Calculated properties

monoclinic HfO2 [P21/c], Ti on Hf's site next to interstitial N, charge +3 / r²SCAN (remark: such values missed their lab check, which had only other elements) / Hf 4f EB(defective) − EB(pristine) in the initial-state picture for an atom 3.3 Å from the defect centre 0.82 eV / Hf 4f EB(defective) − EB(pristine) in the initial-state picture for an atom 3.5 Å from the defect centre 0.42 eV / Hf 4f EB(defective) − EB(pristine) in the initial-state picture for an atom 3.7 Å from the defect centre 0.68 eV / Hf 4f EB(defective) − EB(pristine) in the initial-state picture for an atom 3.8 Å from the defect centre 0.49 eV